Calculated properties

1. LuNbSe₆ (lutetium niobium selenide), sheet: r²SCAN (remark: doubtful: it includes the strain energy of another functional's geometry) E_f -0.94 eV per atom
2. C40 tantalum disilicide: PET-OMAD-S (machine-learned potential) E_f -0.58 eV per atom [expt.: formation enthalpy = -119 kJ/mol (298 K)]